DFT results

gas-phase reaction Hf(NMe2)3(OiPr) → HfH(NMe2)3 + Me2CO by ωB97M-V//PBE0-D3(BJ) (remark: not checked against measurements) => enthalpy change of the reaction at 298 K 214.2 kJ/mol, Gibbs free energy change of the reaction at 298 K and 1 bar 165 kJ/mol, Gibbs free energy change of the reaction at 500 K and 1 bar 129 kJ/mol, Gibbs free energy change of the reaction at 700 K and 1 bar 92 kJ/mol
gas-phase reaction Cu(hfac)(vtms) → Cu(vtms) + hfac, hfac: hexafluoroacetylacetonate, vtms: vinyltrimethylsilane, SiC5H12 by ωB97M(2)//PBE0-D3(BJ) (remark: not checked against measurements) => molar reaction enthalpy at 298 K 519.8 kJ/mol
gas-phase reaction ZrCp(NMe2)3 + HF → ZrF(NMe2)3 + CpH by CCSD(T)//PBE0-D3(BJ) (remark: not checked against measurements) => enthalpy change of the reaction at 298 K -23.4 kJ/mol
the gas-phase reaction Al(CH3)2I → Al(CH3)2 + I by RPBE//PBE0-D3(BJ) (remark: not checked against measurements) => molar reaction enthalpy at 298 K 323.3 kJ/mol
gas-phase reaction CH3CH2NHCH3 → CH3CH2NH + CH3 by optB88-vdW//PBE0-D3(BJ) (remark: not checked against measurements) => molar reaction enthalpy at 298 K 326.4 kJ/mol
gas-phase reaction CH3N(CH3)CCH → CH3NCCH + CH3 by r2SCAN-D4//PBE0-D3(BJ) => molar reaction enthalpy at 298 K 231.6 kJ/mol
gas-phase reaction ZrCl3(NHEt) → ZrHCl3 + HN=CHMe by ωB97M-V//PBE0-D3(BJ) (remark: not checked against measurements) => enthalpy change of the reaction at 298 K 218.4 kJ/mol, Gibbs free energy change of the reaction at 298 K and 1 bar 172 kJ/mol, Gibbs free energy change of the reaction at 500 K and 1 bar 137 kJ/mol, Gibbs free energy change of the reaction at 700 K and 1 bar 103 kJ/mol
gas-phase reaction Hf(CH3)2Cp2 + B(OH)(OSiH3)2 → Hf(OB(OSiH3)2)(CH3)2Cp + CpH, second reactant: a molecular model of boron's hydroxyl; surface modeled: silica by r2SCAN-D4//ωB97X-D3(BJ) (remark: not checked against measurements) => ΔH of reaction at 298 K 2.3 kJ/mol